Compound  Space group  System  Functional  Calculated electronic band gap [eV]
Rh6CoPt2  -  (100) film, about 11 Å thick (on the ordered crystal's own axes), with Ru for the outermost Rh  HISS  0.0
TiW2NbO8 (titanium tungsten niobium oxide)  Cmm2  (010) facet, 3.4 Å slab  HSE  0.0
CaZrV2O8 (calcium zirconium vanadium oxide)  I-4m2  (100) facet, 3.5 Å slab  GGA-PBEsol  2.8
B3N2P  I-4m2  -  HISS  2.8